At the rev-vdW-DF2 level, an adlayer of Cp on Ru/Si-terminated CsCl-type RuSi(110) (periodic surface cell of 1.7 square nanometres) (remark: not checked against measurements) shows a ΔEf per adsorbate at 4.1 nm^-2 vs. CH4(g) and H2(g), mean of 5.55 eV and a ΔEf per adsorbate at 4.7 nm^-2 vs. CH4(g) and H2(g), mean of 5.89 eV.
According to rev-vdW-DF2, an adsorbed layer of atomic oxygen on TiSi2(131) (C54 phase, Si/Ti-terminated, cell axes a < b < c) (periodic surface cell of 1.11 square nanometres) (remark: not checked against measurements; the surface itself rearranges; lies above a mixture of thinner and denser layers in rev-vdW-DF2) has an E_f per adsorbate at 13.6 nm⁻² (average, referenced to O2(g)) of -3.87 eV.
At the r²SCAN+rVV10//rev-vdW-DF2 level, an adlayer of SiF on Ni/Si-terminated NiSi(111) (1.16 nm² cell) (remark: not checked against measurements; the surface itself rearranges; at best metastable in rev-vdW-DF2) shows a mean formation energy per adsorbate at 11.2 per nm², referenced to HF(g), SiH4(g) and H2(g) of -1.43 eV.
According to r²SCAN+rVV10//rev-vdW-DF2, an adlayer of ScCp on Sc/Si-terminated ScSi(010) (axes c < a < b) (periodic surface cell of 1.6 square nanometres) (remark: not checked against measurements) has a ΔEf per adsorbate at 0.6 nm^-2 vs. Sc(s), CH4(g), H2(g), mean of 5.07 eV and a ΔEf per adsorbate at 4.4 nm^-2 vs. Sc(s), CH4(g), H2(g), mean of 4.61 eV.